Simulation summary

Al1 Ni1 (Pm$\bar{3}$m), Pd diffusion by exchange with a vacancy, on Al's site, paired with a vacancy of Al by optB86b-vdW on r²SCAN geometries (remark: not checked against measurements) => solute–vacancy binding energy (positive = attractive) 0.27 eV
atomic H adsorbed on TiN(111), with a full layer of NH in the places of the next N, coverage 1.08 per nm² by RPBE (remark: not checked against measurements; an idealized termination) => adsorption energy, negative when adsorption is favourable -1.98 eV, ΔE$_{ads}$ relative to ½ H$_{2}$(g) 0.30 eV
amorphous HfO$_{2}$ surface with an OH density of 6.7 nm⁻², (cyclopentadienyl)tris(dimethylamido)hafnium adsorbed on a full inhibitor layer of butyl(dimethylamino)dimethylsilane (bound by SiMe2(nBu)(NMe2) + H* → SiC6H15* + C2H7N; 2.5 per nm²), less one molecule per cell,, 1.19 nm² cell, gas at 10 Pa by transition-state theory on HSE06-D3(BJ)//r²SCAN+rVV10 (remark: not checked against measurements; one patch of a glass that a learned potential made; with estimated vibrations) => log10 θ$_{eq}$ of the intact molecule at 250 °C, neglecting reactions -6.2
amorphous Al$_{2}$O$_{3}$/amorphous InGaZn$_{4}$O$_{7}$ heterostructure, O atom (bonded to 3 Al at 1.81 to 2.02 Å; 4.3 Å from the defect's centre; 5.2 Å into the amorphous Al2O3 from the interface) at an O vacancy (charge +2; 5.1 Å into the amorphous Al2O3 from the interface) in a stack by HSE06 ΔSCF (remark: atoms' shifts narrowly missed their lab check; one small model of the interface; includes a wider rearrangement of the stack) => O 1s BE shift vs. the same atom without the defect 0.76 eV
InAs (space group F-43m) doped with 2.8×10²⁰ cm⁻³ S occupying 1.56% of the As sublattice, periodic array of neutral dopants, at the undoped r2SCAN+rVV10 lattice, no spin-orbit coupling by r²SCAN (remark: not checked against measurements) => height of the Fermi level above the conduction band bottom for rigid-band doping of the pure crystal to the same free-electron density 1.201 eV, Fermi-level DOS of the undoped crystal in the rigid-band approximation (RBA) at the same electron density n 1.8e+21 per eV per cm³
RhAl(110) (CsCl-type) / TiN(111) (rock-salt, 7 atomic layers, Ti-terminated) / RhAl(110) (CsCl-type) stack, listed from the bottom up, matched at 6:10:6 surface cells, strained by up to 1.7%, each crystal's close-packed rows turned from the last one's by 19° then 19° by RPBE (remark: the same calculation in r2SCAN missed its lab check; an idealized interface) => work of adhesion between the TiN and the upper RhAl 3.27 J/m2
one adsorbed Cu atom at an A-type step (square microfacet) of Cu(111) with an alternating Cu–W step edge by RPBE (remark: the slab's magnetism may be an artefact; the added element's arrangement is assumed) => energy at the lower step edge relative to the terrace -0.842 eV
gas-phase reaction VCp2 + H2O → VCp(OH) + CpH by PBE0-D3(BJ) (remark: not checked against measurements) => ΔH$_{rxn}$ at 298 K 119.1 kJ mol⁻¹, reaction entropy at a temperature of 298 K and a pressure of 1 bar 43 J/(mol K)
the reaction CHCHO* → CCHO* + H* on Mo(321) by optB88-vdW//rev-vdW-DF2 (remark: the same calculation in rev-vdW-DF2 missed its lab check) => forward barrier E$_{a}$,fwd, referenced to the adsorbed reactant 0.47 eV
diamond cubic Si, Tc$_{\mathrm{i}}$ center, net spin 1 μB at charge 0 and 2 μB at charge -1 by HSE (remark: such barriers missed their lab check, and real ones can be far lower) => classical e⁻ capture barrier (CCD curve crossing, q$_{initial}$ = 0) 0.42 eV, Marcus barrier for electron capture in charge state 0 0.34 eV
InGaZnO$_{4}$ (R3m) containing 1.4×10²¹ cm⁻³ of Sb_In defects (11.1% of In sites), crystal with Ga and Zn in separate layers, periodic array of neutral dopants, at the undoped r2SCAN lattice, no spin-orbit coupling by r²SCAN (remark: not checked against measurements) => calculated mean energy of the Sb s level in the gap (above the valence band edge) 1.55 eV, calculated bottom of the Sb s level in the gap (above the valence band edge) 1.35 eV, calculated top of the Sb s level in the gap (above the valence band edge) 1.63 eV, filling of the Sb s level in the gap 100 %, share on Sb of the Sb s level in the gap 31 %
a free-standing (101) film of 6 cation layers cut from rutile (P42/mnm) SnO2, with 1 × (O added as a peroxide) on each face per 27 Å² cell by r²SCAN+rVV10 (remark: not checked against measurements) => mean bond length in cation plane 1 from each surface, averaged over both sides 2.043 Å, mean bond length in cation plane 2 from each surface, averaged over both sides 2.060 Å, mean bond length in cation plane 3 from each surface, averaged over both sides 2.061 Å
(0001) surface of β-Si$_{3}$N$_{4}$ bearing 6.0 NH$_{2}$ and 6.0 NH per square nanometer, band of the rock of NH2 bonded to Si (the 3rd highest in wavenumber of 3 such; one mode per cell) at the reacting site after the step N-H* + Hf(NMe2)4 → N-Hf(NMe2)3* + HNMe2, 1.5 nm² cell by r²SCAN+rVV10 (remark: such values missed their lab check in r2SCAN+rVV10; the product may have lower forms; less sure, as it couples to atoms that were held) => ω$_{harm}$ 803 cm-1, harmonic frequency ω of the deuterated analog (D for H) 608 cm-1
gaseous AsCl2(OEt), name: dichloro(ethoxy)arsine by r²SCAN-D4//ωB97X-D3(BJ) (remark: not checked against measurements; the ion is at best metastable) => AIE 9.61 eV
amorphous SiO$_{2}$ surface with an OH density of 4.1 nm⁻², reaction O-H* + HfCl4 → O-HfCl3* + HCl at a full inhibitor layer of trimethoxy(propyl)silane (bound by Si(nPr)(OMe)3 + H* → SiC5H13O2* + CH4O; 2.8 per nm²), less one molecule per cell,, 1.45 nm² cell, gas at 10 Pa by transition-state theory on optB88-vdW//r²SCAN+rVV10 (remark: not checked against measurements; an unconfirmed saddle; one patch of a glass that a learned potential made; the slab has a lower form; with estimated vibrations) => Arrhenius activation energy E$_{a}$ with the adsorbed state as initial state, T = 250 °C 0.42 eV, log10 of the forward rate constant from the adsorbed state (s⁻¹) at 250 °C 9.0, log10 of the rate constant of the reverse reaction in s⁻¹ at 250 °C 9.7, log10 of the reactive sticking probability at 250 °C 0.0
clean Al(111) surface, C atom (in C2H6In; bonded to 3 H and In; one of 2 alike) of reacted InMe3 (split into C2H6In (on Al) and CH3 (on Al)), coverage 0.91 per nm² by r²SCAN on r²SCAN+rVV10 geometries (remark: other products may be lower) => C Bader charge (ground state) -0.36 e, Bader atomic charge q(C) in the core-hole final state, hole charge counted -1.22 e, gain in QTAIM electron population of the adsorbate due to the core hole (exaggerates the charge transfer) 0.70